Simulation summary

Compound	Space group	Theory	Remark	Mixing energy relative to Pb₄SSeTe₂ and Ge₄SSeTe₂ in the Pmm2 structure [meV atom⁻¹]
Pb₃GeSSeTe₂	Pmm2	PBE	doubtful: the cell and its end members may not have kept one structure	6.478